| crystal | symmetry | system | theory | remark | result |
|---|---|---|---|---|---|
| B3NPAs | Cm | neutral N-on-As antisite, 24-atom cell | r2SCAN | - | average outward movement of the atoms coordinating the defect site -0.167 Å; maximum atomic displacement in the host lattice 0.363 Å |
| VRh6Al | P4/mmm | neutral antisite Al on the vanadium sublattice, 32-atom simulation cell | r2SCAN | - | average outward movement of the atoms coordinating the defect site 0.024 Å; maximum atomic displacement in the host lattice 0.047 Å |
| Mg14InBi | P-6m2 | neutral Mg vacancy (next to 1 Bi, 1 In and 10 Mg), 48-atom cell | r2SCAN | - | average outward movement of the atoms coordinating the defect site -0.040 Å; maximum atomic displacement in the host lattice 0.099 Å |
| MgY2GeO6 | R-3 | neutral missing Ge atom, 40-atom simulation cell | r2SCAN | - | average outward movement of the atoms coordinating the defect site 0.120 Å; maximum atomic displacement in the host lattice 0.568 Å |
| Sc3C2Sb | P63/mmc | neutral missing Sc atom (6-fold site), 36-atom simulation cell | r2SCAN | - | average outward movement of the atoms coordinating the defect site 0.086 Å; maximum atomic displacement in the host lattice 0.098 Å |
| Cd2HgZn5S8 | P1 | neutral Zn vacancy (site 4 of 5), 32-atom cell | r2SCAN | - | average outward movement of the atoms coordinating the defect site 0.027 Å; maximum atomic displacement in the host lattice 0.135 Å |
| CaHg2 | P6/mmm | neutral missing Hg atom, 36-atom simulation cell | r2SCAN | - | average outward movement of the atoms coordinating the defect site -0.186 Å; maximum atomic displacement in the host lattice 0.186 Å |
| CsH | P-6m2 | neutral missing H atom, 36-atom simulation cell | r2SCAN | - | average outward movement of the atoms coordinating the defect site 0.104 Å; maximum atomic displacement in the host lattice 0.106 Å |
| Ga6N5As | Cm | neutral N vacancy (site 4 of 5), 24-atom cell | r2SCAN | - | average outward movement of the atoms coordinating the defect site -0.041 Å; maximum atomic displacement in the host lattice 0.314 Å |
| Pb2CdSe2Te | Immm | neutral Se-on-Cd antisite, 30-atom cell | r2SCAN | - | average outward movement of the atoms coordinating the defect site 0.022 Å; maximum atomic displacement in the host lattice 0.448 Å |
| PbBi2SnO6 | R-3 | neutral antisite Sn on the Bi sublattice, 40-atom simulation cell | r2SCAN | - | average outward movement of the atoms coordinating the defect site -0.340 Å; maximum atomic displacement in the host lattice 0.921 Å |
| CsNaHgTe2 | I-4m2 | neutral Hg vacancy, 45-atom cell | r2SCAN | - | average outward movement of the atoms coordinating the defect site 0.292 Å; maximum atomic displacement in the host lattice 0.321 Å |
| TaSe2H | R3m | neutral missing H atom, 28-atom simulation cell | r2SCAN+D3(BJ) | - | average outward movement of the atoms coordinating the defect site 0.053 Å; maximum atomic displacement in the host lattice 0.053 Å |
| Sn7Ge9 | P3m1 | neutral Ge vacancy (site 2 of 9), 48-atom cell | r2SCAN | - | average outward movement of the atoms coordinating the defect site -0.434 Å; maximum atomic displacement in the host lattice 0.564 Å |
| Pt3Pd4Au | C2/m | neutral missing Pd atom (next to 3 Au, 4 Pd and 5 Pt), 32-atom simulation cell | r2SCAN | - | average outward movement of the atoms coordinating the defect site -0.051 Å; maximum atomic displacement in the host lattice 0.086 Å |
| Zr2PtGa2 | P4/mbm | neutral antisite Zr on the Ga sublattice, 30-atom simulation cell | r2SCAN | - | average outward movement of the atoms coordinating the defect site 0.067 Å; maximum atomic displacement in the host lattice 0.260 Å |
| Cs2GeI4 | I4/mmm | neutral missing Ge atom, 35-atom simulation cell | r2SCAN | - | average outward movement of the atoms coordinating the defect site 0.105 Å; maximum atomic displacement in the host lattice 0.206 Å |
| Sn2GeSi9 | Pmm2 | neutral antisite Si on the Ge sublattice, 48-atom simulation cell | r2SCAN | - | average outward movement of the atoms coordinating the defect site -0.036 Å; maximum atomic displacement in the host lattice 0.037 Å |
| Li2UN2 | P-3m1 | neutral U vacancy, 30-atom cell | PBEsol | - | average outward movement of the atoms coordinating the defect site 0.242 Å; maximum atomic displacement in the host lattice 0.423 Å |
| Al5BN3As3 | P3m1 | neutral missing Al atom (site 5 of 5), 48-atom simulation cell | r2SCAN | doubtful: the result may have an error that comes from the set-up or the analysis | average outward movement of the atoms coordinating the defect site 0.177 Å |
| ScTiIrNi | F-43m | neutral antisite Ti on the Ir sublattice, 32-atom simulation cell | r2SCAN | - | average outward movement of the atoms coordinating the defect site 0.041 Å; maximum atomic displacement in the host lattice 0.048 Å |
| Ti6Cr2C3N5 | P1 | neutral missing Ti atom (site 1 of 6), 32-atom simulation cell | r2SCAN | - | average outward movement of the atoms coordinating the defect site 0.080 Å; maximum atomic displacement in the host lattice 0.123 Å |
| Ca2Pt7ZnP3 | I-4m2 | neutral missing P atom (4-fold site), 26-atom simulation cell | r2SCAN | - | average outward movement of the atoms coordinating the defect site -0.155 Å; maximum atomic displacement in the host lattice 0.166 Å |
| LaRhGa | P4/nmm | neutral missing La atom, 24-atom simulation cell | r2SCAN | - | average outward movement of the atoms coordinating the defect site -0.027 Å; maximum atomic displacement in the host lattice 0.071 Å |
| YSc5S6 | C2/m | neutral antisite Y on the Sc sublattice (site 2 of 3), 36-atom simulation cell | r2SCAN | - | average outward movement of the atoms coordinating the defect site 0.072 Å; maximum atomic displacement in the host lattice 0.080 Å |
| BaFeS2O8 | P-3 | neutral missing S atom, 36-atom simulation cell | r2SCAN | doubtful | average outward movement of the atoms coordinating the defect site 0.323 Å; maximum atomic displacement in the host lattice 0.338 Å |
| La3RhIn3Si2 | P31m | neutral antisite In on the La sublattice, 27-atom simulation cell | r2SCAN | - | average outward movement of the atoms coordinating the defect site 0.011 Å; maximum atomic displacement in the host lattice 0.168 Å |
| Cd6HgS5Se2 | R3m | neutral missing S atom (site 2 of 5), 42-atom simulation cell | HSE06 | - | average outward movement of the atoms coordinating the defect site -0.241 Å; maximum atomic displacement in the host lattice 0.603 Å |
| InGa2Al5As8 | Cm | neutral antisite In on the Ga sublattice (site 2 of 2), 32-atom simulation cell | r2SCAN | - | average outward movement of the atoms coordinating the defect site 0.127 Å; maximum atomic displacement in the host lattice 0.160 Å |
| Ge4Si7C | R3 | neutral missing Si atom (site 5 of 5), 24-atom simulation cell | r2SCAN | - | average outward movement of the atoms coordinating the defect site -0.399 Å; maximum atomic displacement in the host lattice 0.436 Å |
| Sc4P3Te | P63/mmc | neutral missing P atom (site 1 of 2), 48-atom simulation cell | r2SCAN | - | average outward movement of the atoms coordinating the defect site 0.105 Å; maximum atomic displacement in the host lattice 0.105 Å |
| BaAgIn6 | P4/mmm | neutral antisite Ba on the In sublattice (next to 2 Ag and 3 In), 32-atom simulation cell | r2SCAN | - | average outward movement of the atoms coordinating the defect site 0.256 Å; maximum atomic displacement in the host lattice 0.471 Å |